Calculated properties

SnBi (Fm-3m) by LDA → electronic DOS in a window of about ±0.2 eV centered on the Fermi energy 0.549 states/eV per atom, shear modulus (VRH average) 24.02 GPa, E_VRH 63.25 GPa, C11 137.6 GPa, C12 17.49 GPa, C44 11.56 GPa
Li2BiVO6 (P4/m), at 6 GPa by optB88-vdW (remark: doubtful) → electronic DOS in a window of about ±0.2 eV centered on the Fermi energy 0.245 states/eV per atom
B2 nickel monoaluminide (No. 221) by PBE → electronic DOS in a window of about ±0.2 eV centered on the Fermi energy 0.427 states/eV per atom, Fermi-surface average of vF 7.215 10⁵ m/s
rhombohedral Bi3Sb2Te5 (No. 166), at 6 GPa by PBEsol → electronic DOS in a window of about ±0.2 eV centered on the Fermi energy 0.523 states/eV per atom
trigonal Cu-Au-In compound CuAu2In3 (No. 156) by PBE → electronic DOS in a window of about ±0.2 eV centered on the Fermi energy 0.376 states/eV per atom
NbTe2 (niobium ditelluride), 2D slab by revPBE → electronic DOS in a window of about ±0.2 eV centered on the Fermi energy 1.039 states/eV per atom
CsCl-type AgLi (No. 221) by PBEsol → electronic DOS in a window of about ±0.2 eV centered on the Fermi energy 0.294 states/eV per atom
monoclinic Pt2GeSi (No. 11) by PBE → electronic DOS in a window of about ±0.2 eV centered on the Fermi energy 0.259 states/eV per atom